Computed values

At the optB88-vdW level, monoclinic lanthanum gallium aluminum silicide La2GaAl2Si3 [Pm] (remark: doubtful: it includes the strain energy of another functional's geometry) shows an E_mix (ref. La2GaAl5 and La2GaSi5, both Amm2) of -25.24 meV per atom.